Q: What does PBEsol give for a (001) film of NiCuTe (about 12 Å thick (on the ordered crystal's own axes), with Ag for the outermost Cu)?
A: The density of states within about 0.2 eV of the Fermi energy is 0.696 states/eV per atom.

Q: What does r2SCAN give for intermetallic Pt₇Sn₃ (100) (space group C2/m, #12) (22.8 Å film)?
A: The density of states within about 0.2 eV of the Fermi energy is 0.278 states/eV per atom.

Task: estimate the HSE06 result for the (10-10) surface of Mg2Tl (space group P-62m) (7.0 Å film) (remark: doubtful).
Answer: density of states within about 0.2 eV of the Fermi energy 0.222 states/eV per atom

Q: What does r2SCAN give for the (10-10) surface of UAu2 (space group P6/mmm) (12.4 Å film) (remark: not the ground state)?
A: The density of states within about 0.2 eV of the Fermi energy is 0.730 states/eV per atom, the spin polarisation in the vicinity of the Fermi level is 54.39 % and the largest local magnetic moment (spin contribution) is 2.995 μ_B.

Q: What does r2SCAN give for intermetallic NiCu₃ (space group I4/mmm, #139)?
A: The density of states within about 0.2 eV of the Fermi energy is 0.344 states/eV per atom.

Q: What does LDA give for the (101̄0) surface of palladium trifluoride (PdF₃) (space group P321, #150) (10.9 Å film)?
A: The density of states within about 0.2 eV of the Fermi energy is 0.744 states/eV per atom.

Task: estimate the r2SCAN result for intermetallic MgHf₂Ni₄Al (space group P3̄m1, #164).
Answer: density of states within about 0.2 eV of the Fermi energy 0.605 states/eV per atom

Q: What does HSE12 give for Sc₂W₂C₃ (scandium tungsten carbide) (space group C2/m, #12)?
A: The density of states within about 0.2 eV of the Fermi energy is 0.202 states/eV per atom.